{"compound": "Nb3NaO8", "space_group": "C2/c", "method": "HSE06", "mean distance from the Na site to its 6 nearest neighbours [Å]": 2.397}
{"compound": "AuNa4Br2Cl", "space_group": "P2/m", "method": "r²SCAN", "mean distance from the Na site to its 6 nearest neighbours [Å]": 2.941}
{"compound": "Rb2K2NaF5", "space_group": "C2/m", "method": "r²SCAN", "mean distance from the Na site to its 6 nearest neighbours [Å]": 2.483}
{"compound": "SnThNa2S4", "space_group": "P2/m", "method": "HSE06", "mean distance from the Na site to its 6 nearest neighbours [Å]": 2.984}
{"compound": "Bi2RbNaS4", "space_group": "C2", "method": "HSE06", "mean distance from the Na site to its 6 nearest neighbours [Å]": 3.190}
{"compound": "TlNa2CsCl4", "space_group": "P2/m", "method": "r²SCAN", "mean distance from the Na site to its 6 nearest neighbours [Å]": 2.888}
{"compound": "ZnNa3F6", "space_group": "C2/m", "method": "PBEsol", "mean distance from the Na site to its 6 nearest neighbours [Å]": 2.383}